## ordered InSb0.25As0.75 in P-43m, #215
PBEsol+D3(BJ) results
G_H: 23.30 GPa
E_VRH: 61.40 GPa
elastic modulus C11: 76.34 GPa
elastic modulus C12: 46.09 GPa
elastic modulus C44: 31.12 GPa
Voigt-Reuss-Hill Poisson ratio ν_VRH: 0.318

## LuNbO4 in P-4m2, at 10 GPa
PBE results
theoretical lowest direct bandgap: 2.003 eV

## Si2GeO6 in C222, #21, (100)-plane biaxial strain: -2%
PBEsol results
lattice parameter a: 5.245 Å
lattice parameter b: 8.864 Å
c-axis lattice parameter: 5.554 Å
density: 2.891 g/cm3
mean nearest-neighbour distance: 1.625 Å
minimum first-shell distance around Ge: 1.727 Å

## MgZnSn4O10 in Amm2, #38, (001)-plane biaxial strain: +2%
LDA results
theoretical bandgap energy: 1.27 eV

## Ba2BiTaO6 in R-3, #148, uniaxial strain ε = -1% along [0001]
optB88-vdW results
m_e*: 0.48 m0

## Bi2RuFeO6 in R3, #146, (0001)-plane biaxial strain: -1%
PBEsol results
net spin moment: 0.39 μB per atom

## BiSBr, sheet, +1.5% biaxial strain in its plane
PBEsol results
remark: doubtful
orientationally averaged effective hole mass (harmonic average): 0.275 m0

## ScPb2NbO6 in Amm2, #38
SevenNet-l3i5 (machine-learned potential) results
volume: 14.4 A^3/atom